Formula; System; Method; Remark; ΔE, separated reactants → adsorbed products [eV]
a-HfO2 with a surface OH coverage of 6.7 per nm²; reaction Ge2H6 → GeH2(GeH3)* + H*, A = 1.19 nm² per cell; HSE06-D3(BJ)//r2SCAN+rVV10; "not checked against measurements; one patch of a glass that a learned potential made; other bonds change too; the product is barely a minimum"; 0.69